DFT results

the first transition state in the aqueous cleavage of the P-O bond of PO(OH)2-OPO(OH)2 (a cluster model of phosphosilicate glass) by HF2⁻ (3 further explicit waters, etchant at 1 mol/L, associative path; at this point: P-F forms and H transfer) was studied in B3LYP-D4/C-PCM, where its P-O distance (bond to the leaving group) equals 1.653 Å, its magnitude of the imaginary frequency equals 181 cm-1, its P-F distance (forming bond) equals 2.073 Å and its angle between the forming bond and the bond to the leaving group equals 169 degrees.

Within B3LYP-D4/C-PCM, the first intermediate in the aqueous cleavage of the P-O bond of PO(OH)2-OSi(OH)3 (a cluster model of phosphosilicate glass) by HF with H3O⁺ (3 further explicit waters, etchant at 1 mol/L, its parts already together, associative path; at this point: adduct) is found to have a P-O distance (bond to the leaving group) of 1.638 Å, a P-F distance (new bond) of 1.710 Å and an angle between the new bond and the bond to the leaving group of 178 degrees.

the second intermediate in the aqueous cleavage of the P-O bond of PO(OH)2-OPO(OH)2 (a cluster model of phosphosilicate glass) by HF with H3O⁺ (3 further explicit waters, etchant at 1 mol/L, its parts already together, associative path; at this point: adduct) was studied in B3LYP-D4/C-PCM, where its P-O distance (bond to the leaving group) equals 1.694 Å, its P-F distance (new bond) equals 1.673 Å and its angle between the new bond and the bond to the leaving group equals 179 degrees.

gaseous PO2H⁻ (doublet, anion of: hydridodioxophosphorus) was studied in ωB97X-D3(BJ), where its P-O distance (center to ligand) equals 1.507 Å, its P-H distance equals 1.457 Å, its H-P-O angle equals 106 degrees and its O-P-O angle equals 123 degrees.

Within B3LYP-D4/C-PCM, the intermediate in the aqueous cleavage of the P-O bond of PH(O)(OCH2CH3)-OCH2CH3 by OH⁻ (3 further explicit waters, etchant at 1 mol/L, associative path; at this point: adduct) is found to have a P-O distance (bond to the leaving group) of 1.818 Å.